Calculated properties

Within PBE+D3(BJ), ordered Mg0.5Zn0.5Se (space group #160) is found to have a calculated electronic band gap of 1.7 eV.
Within DFT-PBE, LaTaO4 (space group Cmc21) (remark: doubtful) is found to have a directional harmonic mean hole mass ⟨1/m_h*⟩⁻¹ of 2.734 m_0.
Within DFT-PBE, Co3In4Ga3 (space group #229) is found to have a cell parameter a of 8.998 Å.
Pb3Zn2SeTe4 (space group C2/m) (+0.8% uniaxial strain along [100]) was studied in DFT (r2SCAN), where its calculated min. direct gap equals 0.603 eV.
PbTaO3 (space group #221) was studied in MACE-MPA-0 (machine-learned potential), where its frequency of the lowest Γ-point optical mode (negative values denote imaginary frequencies) equals 66.41 cm^-1.
Measurements on GeS2 (phase not stated) find a band gap of 3.4 eV. Within DFT (r2SCAN), 1T-GeS2 (space group #164) is found to have a calculated electronic band gap of 0.9 eV.
Within DFT-PBEsol, BAlN2 (space group #115) is found to have a ΔE (vs. Cm phase) of 4.97 meV atom⁻¹.
Within HSE06@PBE, YAlO3 (space group #167) (-3.6% strain applied along the [0001] axis) is found to have a calculated electronic band gap of 6.8 eV.